Computed values

| compound | symmetry | case | theory | remark | result |
|---|---|---|---|---|---|
| cubic gallium antimonide | - | (110)-oriented surface | RPA, on RPBE's structures | - | RPA adsorption energy of OH 0.30 eV |
| PdAu2Zn | I4/mmm | (001) surface | RPA, on RPBE's structures | - | RPA adsorption energy of OH 0.12 eV |
| Pt7 Ti1 | I4/mmm, #139 | (001)-oriented surface, sites: 1 | RPA, on RPBE's structures | - | RPA adsorption energy of OH 0.11 eV |
| Pd5TlSe | P4/mmm | (001) surface | RPA, on RPBE's structures | - | RPA adsorption energy of OH 0.73 eV; E_ads(O) from the RPA 1.86 eV; RPA relative adsorption energy Ead(O) − Ead(OH) 1.12 eV |
| Pd7InGe2 | I4/mmm | (001) surface | RPA, on RPBE's structures | - | RPA adsorption energy of OH 0.18 eV |
| Ni1 Rh2 Te2 | Ibam, #72 | (010)-oriented surface | RPA, on RPBE's structures | - | RPA adsorption energy of OH 0.86 eV; E_ads(O) from the RPA 2.11 eV; RPA relative adsorption energy Ead(O) − Ead(OH) 1.25 eV |
| Ag5 In2 | Cccm, #66 | (110)-oriented surface | RPA, on RPBE's structures | relaxed again to a volume 8% larger than its try's | RPA adsorption energy of OH 0.00 eV |
| In3 Nb1 Rh4 | I4/mmm, #139 | (001)-oriented surface | RPA, on RPBE's structures | - | RPA adsorption energy of OH -0.06 eV; E_ads(O) from the RPA 0.81 eV; RPA relative adsorption energy Ead(O) − Ead(OH) 0.87 eV |
| Ag3 In2 | P3̄m1, #164 | (112̄0)-oriented surface | RPA, on RPBE's structures | relaxed again to a volume 9% larger than its try's | RPA adsorption energy of OH 0.03 eV |
| Na6Ag7 | R-3m | (0001) surface | RPA, on RPBE's structures | relaxed again to a volume 10% larger than its try's | RPA adsorption energy of OH -1.05 eV |
| Heusler LaAg₂In | - | (110)-oriented surface | RPA, on RPBE's structures | - | RPA adsorption energy of OH -1.27 eV |
| Ag1 Au2 Cu1 | P4/mmm, #123 | (001)-oriented surface | RPA, on RPBE's structures | - | RPA adsorption energy of OH 0.25 eV |
| Sr2Pd2Bi | Immm | (112) surface | RPA, on RPBE's structures | - | RPA adsorption energy of OH -1.29 eV; E_ads(O) from the RPA -0.14 eV; RPA relative adsorption energy Ead(O) − Ead(OH) 1.15 eV |
| Ga4 Nb5 | P6₃/mcm, #193 | (101̄0)-oriented surface, sites: 1 | RPA, on RPBE's structures | - | RPA adsorption energy of OH -2.31 eV |
| permingeatite (Cu₃SbSe₄) | - | (112)-oriented surface | RPA, on RPBE's structures | - | RPA adsorption energy of OH 0.71 eV |
| hcp hafnium | P6₃/mmc, #194 | (0001)-oriented surface, sites: 1 | RPA, on RPBE's structures | - | RPA adsorption energy of OH -2.52 eV |
| Pt1 Sb1 Sn1 | P2/m, #10 | (110)-oriented surface | RPA, on RPBE's structures | - | RPA adsorption energy of OH -0.06 eV; E_ads(O) from the RPA 0.73 eV; RPA relative adsorption energy Ead(O) − Ead(OH) 0.79 eV |
| palladium ditelluride | P3̄m1, #164 | (0001)-oriented surface, sites: 1 | RPA, on RPBE's structures | - | RPA adsorption energy of OH 0.99 eV; RPA adsorption energy of OOH 4.27 eV; RPA adsorption energy difference (OH minus OOH) -3.27 eV |